First-principles data

At the HSE06 level, In₁₇Mo₃SbO₃₆ in P1 shows a calculated electronic band gap Eg with SOC included of 2.00 eV, a mass density of 6.90 g/cm³ and an energy relative to the most stable decomposition products of 47 meV atom⁻¹.
According to HSE06, Ca₁₆LuBi₃₁O₆₄ in Cm has a calculated electronic band gap Eg with SOC included of 2.82 eV.
According to r2SCANh, ordered CuGa₀.₂₅Al₀.₇₅S₂O₈ in C2/m has a calculated electronic band gap Eg with SOC included of 3.99 eV, a mass density of 3.25 g/cm³ and an energy relative to the most stable decomposition products of 45 meV atom⁻¹.
According to r2SCANh, Bi₁₅AlO₂₄ in P1 has a calculated electronic band gap Eg with SOC included of 3.18 eV, a mass density of 8.14 g/cm³ and an energy relative to the most stable decomposition products of 39 meV atom⁻¹.
At the HSE06 level, K16Na16(TeSO2)(TeO3)15 in P1 shows a calculated electronic band gap Eg with SOC included of 4.46 eV.
At the r2SCANh level, LaY3Bi8Ta4O28 in P2/m shows a calculated electronic band gap Eg with SOC included of 2.92 eV, a mass density of 8.39 g/cm³ and an energy relative to the most stable decomposition products of 68 meV atom⁻¹.
At the HSE06+D3 level, Pb₂₃CdO₂₄ in Amm2 shows a calculated electronic band gap Eg with SOC included of 1.78 eV, a mass density of 9.56 g/cm³ and an energy relative to the most stable decomposition products of 21 meV atom⁻¹.
At the HSEsol level, PbMg₁₆Cd₇Te₈Se₁₆ in Pm shows a calculated electronic band gap Eg with SOC included of 1.91 eV, a mass density of 4.39 g/cm³ and an energy relative to the most stable decomposition products of 76 meV atom⁻¹.
According to HSE06+D3, YIn₇Sb₂₄S₄₈ in Cm has a calculated electronic band gap Eg with SOC included of 1.80 eV, a mass density of 4.54 g/cm³ and an energy relative to the most stable decomposition products of 123 meV atom⁻¹.
At the r2SCAN+U level, Co₁₆GeO₃(CO₃)₁₅ in R32 shows a calculated electronic band gap Eg with SOC included of 3.17 eV.
According to HSEsol, ordered AgMg₂In₀.₁₂₅Ga₀.₈₇₅Te₄ in I4̄2m has a calculated electronic band gap Eg with SOC included of 1.86 eV, a mass density of 4.87 g/cm³ and an energy relative to the most stable decomposition products of 12 meV atom⁻¹.
According to HSE06, Sb7(PF6)F34 in P-1 has a calculated electronic band gap Eg with SOC included of 5.89 eV.